Calculated properties

[r2SCAN ΔSCF] cubic cadmium telluride, complex of F incorporated on the Te sublattice and a Cd vacancy, charge +1, atom: Te with 1 Te at 2.81 Å and 2 Cd at 2.87 to 2.91 Å, 2.2 Å from the defect (remark: such values missed their lab check, which had only other elements; less sure, as charge may have moved towards the hole): binding-energy shift of the Te 3d photoemission peak from its position in the defect-free material = 0.69 eV, final-state relaxation contribution to the Te 3d BE shift from the perfect-lattice value = -0.08 eV